Computed values

1. In2MnMgF6 in Fm-3m, cubic: DFT (PBEsol) (remark: without LO-TO splitting) ω_max(Γ) 456 cm-1